tetragonal SrRh4P3 in No. 123 | r2SCAN | unit-cell parameter a: 3.919 Å | unit-cell parameter c: 8.668 Å
monoclinic SrCaAuAsO6 in No. 8 | HSE06 | mixing energy relative to Sr2AuAsO6 and Ca2AuAsO6 in the C2/m structure: 9.236 meV atom⁻¹